* Si(100)-(2×1):H with one H per dimer Si atom, one impact of a neutral 25 eV Ar atom, incident along the normal, on a line that passes 0.35 Å from H 1.4 Å above the top and 0.28 Å from Si at the top, slab at 0 K, depths below the host's highest atom, negative above it: r2SCAN molecular dynamics (remark: one trajectory, not a mean) ΔPE at 34.7 fs 10.73 eV, ΔPE at 56.9 fs 13.70 eV, ΔPE at 116.4 fs 19.16 eV, ΔPE at 182.6 fs 17.26 eV, ΔPE at 291.3 fs 14.93 eV, ΔPE at 353.5 fs 13.60 eV